Calculated properties

compound  system  method  remark  result
Si(100)-(2×1), with one OH and one H on each dimer, and every OH on the same side of the row  reaction Si-H* + MoCl5 → Si-Cl* + MoHCl4 at a full inhibitor layer of (dimethylamino)trimethylsilane (bound by SiMe3(NMe2) + H* → SiC3H9* + C2H7N; 3.4 per nm²), less one molecule per cell,, 1.18 nm² cell  rev-vdW-DF2//r2SCAN+rVV10  not checked against measurements; an electron may have moved between the precursor and the surface; an unconfirmed saddle  activation barrier (from the adsorbed state) 1.52 eV
bare TiN(100) surface  reaction RuO4 → RuO3* + O* at a full inhibitor layer of 1-hexyne (bound by BuCCH → C6H9* + ½ H2; 5.6 per nm²), 1.78 nm² periodic slab, gas held at 10 Pa  transition-state theory on rev-vdW-DF2//r2SCAN+rVV10  not checked against measurements; a surface atom is drawn up, over an unknown barrier; from a constrained structure, not a true saddle; its electronic state is in doubt; other bonds change too; the adsorbed precursor is ionized, so this holds only at about one per cell; the inhibitors move aside, over an unknown barrier; the top may be a constrained point on the way into the layer; the top of the way in, as none of the reaction's own was located; with estimated vibrations  log10 of the net rate per site in s⁻¹, ignoring competing reactions (150 °C) 3.2; log10 of the net rate per site in s⁻¹, ignoring competing reactions (250 °C) 2.7; log10 of the net rate per site in s⁻¹, ignoring competing reactions (350 °C) 2.4
bare amorphous HfO2  reaction [C6H7N]* + HfCl4 → [C6H7N]·HfCl4* at a full inhibitor layer of aniline (bound by aniline → C6H6N* + H*; 1.7 per nm²), 1.19 nm² cell  r2SCAN+rVV10  not checked against measurements; an unconfirmed saddle; one patch of a glass that a learned potential made  transition-state energy (relative to the separated reactants) -0.94 eV; activation barrier (from the adsorbed state) 1.41 eV
amorphous MoO₃ slab with a surface OH density of 4.1 per nm², modeling the native oxide on molybdenum  HfCl4 adsorbed on a full inhibitor layer of bis(dimethylamino)dimethylsilane (bound by SiMe2(NMe2)2 + H* → SiC4H12N* + C2H7N; 2.0 per nm²), less one molecule per cell,, 1.46 nm² supercell  HSE06-D3(BJ)//r2SCAN+rVV10  not checked against measurements; one patch of a glass that a learned potential made  molecular adsorption energy (negative if bound) -1.17 eV